DFT results

At the r²SCAN level, B7PRu8 (Amm2) shows a volume of 11 Å³/atom.
At the r²SCAN level, Cl6NNa3 (C2/m) shows a volume of 24 Å³/atom.